DFT results

r2SCAN meta-GGA run on HfCu3S4 (Amm2) finished: net moment = 0.00 μB per atom
DFT (PBEsol) run on Co2CN (P-6m2) finished: net moment = 0.00 μB per atom
r2SCAN+U run on spinel manganese(IV) oxide finished: net moment = 1.00 μB per atom
r2SCAN+rVV10 run on chalcopyrite lithium indium sulfide (I-42d) finished: net moment = 0.00 μB per atom
r2SCAN+rVV10 run on Na2S·5H2O (Cmcm) finished: net moment = 0.00 μB per atom
r2SCAN+rVV10 run on NbLi2KS4 (I-42m) finished: net moment = 0.00 μB per atom
r2SCAN meta-GGA run on NiPt2Te3 (C2/m) finished: net moment = 0.00 μB per atom
r2SCAN meta-GGA run on CuBaLi (P4/nmm) finished: net moment = 0.00 μB per atom
r2SCAN meta-GGA run on PtNi (Pm) (remark: the magnetic order is undecided) finished: net moment = 0.59 μB per atom [expt.: PtNi (disordered, Fm-3m): saturation moment per atom = 0.25 μB (disordered, vibrating sample magnetometer)]
r2SCAN+rVV10 run on Mn4SrS5 (R-3m) finished: net moment = 0.00 μB per atom
r2SCAN meta-GGA run on silver(I) selenide (P212121) finished: net moment = 0.00 μB per atom
r2SCAN meta-GGA run on yttrium disilicide (P42/mmc) finished: net moment = 0.00 μB per atom
r2SCAN+rVV10 run on NaSr2Hf4Zn12 (R3m) finished: net moment = 0.00 μB per atom
r2SCAN meta-GGA run on Nb4Sc4Ba7RbO24 (P-4m2) (remark: the magnetic order is undecided) finished: net moment = 0.02 μB per atom
r2SCAN+rVV10 run on CdZn3Se4 (P-43m) finished: net moment = 0.00 μB per atom
r2SCAN+rVV10 run on Cu3PSeS3 (Pmn21) finished: net moment = 0.00 μB per atom
r2SCAN meta-GGA run on Hf6ScMgLi7N12 (C2) finished: net moment = 0.00 μB per atom
r2SCAN+rVV10 run on Pd3Se2 (R32) finished: net moment = 0.00 μB per atom
r2SCAN meta-GGA run on PaInBa2O6 (R-3) finished: net moment = 0.00 μB per atom
r2SCAN meta-GGA run on ScPrS3 (Pnma) (remark: 4f moments left out) finished: net moment = 0.00 μB per atom
r2SCAN+rVV10 run on OsTe16S7O56 (Pm) (remark: the magnetic order is undecided) finished: net moment = 0.03 μB per atom
r2SCAN meta-GGA run on Co2Sc3C3 (I4/mmm) finished: net moment = 0.00 μB per atom
r2SCAN+rVV10 run on Sc2AgNaO4 (P2/m) finished: net moment = 0.00 μB per atom
r2SCAN+rVV10 run on CuGa4As3Te2 (I-4m2) finished: net moment = 0.00 μB per atom